DFT results

## GeSe2 (I-42d), +1.5% biaxial strain in the (110) plane
rVV10 results
remark: doubtful: it relaxed to a cell whose proportions differ from the given one's by over 8%
volume: 28.3 Å3/atom

## As1 Bi1 La3 Sb1 (C2/c, no. 15), at 0.5 GPa
DFT (PBEsol) results
lowest optical-branch frequency at the BZ center (negative for an imaginary mode): 62.50 cm^-1

## L12 TiPd3, -0.75% biaxial strain in the (111) plane
SevenNet-l3i5 (machine-learned potential) results
lowest optical-branch frequency at the BZ center (negative for an imaginary mode): 40.59 cm^-1

## Al3 As2 Ga3 P4 (Pmm2, no. 25)
DFT (PBEsol) results
remark: doubtful
mean high-frequency relative permittivity: 9.991
isotropic average of the lattice thermal conductivity tensor at room temperature: 25.51 W/m-K
orientation-averaged phonon thermal conductivity at room temperature for isotopically pure material: 25.88 W/m-K
mean long-wavelength refractive index: 3.161

## Cu1 Hf1 N2 (I4_1/amd, no. 141)
hybrid DFT (HSE06) results
volume: 11.4 Å3/atom

## La4 Sc1 (R-3m, no. 166), at 2 GPa
DFT (r2SCAN) results
remark: without LO-TO splitting
highest-frequency Γ mode without LO–TO splitting: 153 cm^-1

## KMg2Cd2P3 (R-3m)
HISS results
volume: 23.8 Å3/atom

## Cd1 S5 Sr4 (I4/mmm, no. 139)
r2SCAN+D4 results
electron effective mass m*: 0.37 m_e